DFT results

one-shot HSE06 on r2SCAN+rVV10 orbitals and geometries predicts that a free-standing (101) slab of tetragonal (P42/nmc) ZrO2 with 6 cation layers (indexed on a 3.6 × 3.6 × 5.2 Å cell, with 2 H2O taken up on each face, doped with 2 Y for Zr and 1 O vacancy per 45 Å² cell, dopants in the second cation layer) (remark: the same calculation in r2SCAN+rVV10 missed its lab check; includes a lasting rearrangement of the host) has a segregation energy relative to the middle of the film (negative = favorable) of -0.263 eV per Y.